Computed values

precursor complex for the gas-phase CoCl2 + SiCl2 → Co(SiCl3)Cl insertion, S = 3/2
functional: ωB97X-D3(BJ)
interatomic distance R(Co-Cl) for the bond cleaved during the reaction: 2.39 Å
Mayer bond index of the Co-Cl bond that the reaction cleaves: 0.45
Co–Si distance (bond formed in the reaction): 2.85 Å
Mayer bond order (MBO) of the Co–Si bond created during the reaction: 0.10
Si–Cl distance (bond formed in the reaction): 2.24 Å
Mayer bond order (MBO) of the Si–Cl bond created during the reaction: 0.81

gas-phase ligand exchange Co(tmeda)Cl2 + Al(CH3)3 → Co(tmeda)(CH3)Cl + Al(CH3)2Cl, tmeda: tetramethylethylenediamine
functional: ωB97X-D3(BJ)
distance between the Co and Cl atoms of the reacting bond in the first reactant: 2.21 Å
MBO(Co–Cl) for the reacting bond in the first reactant: 0.85
Hirshfeld partial charge on the Co atom of the first reactant: 0.26 e
Al–C interatomic distance for the bond undergoing reaction in the second reactant: 1.96 Å
Al-C Mayer BO (reacting bond, reactant 2): 1.05
Hirshfeld partial charge on the Al atom of the second reactant: 0.59 e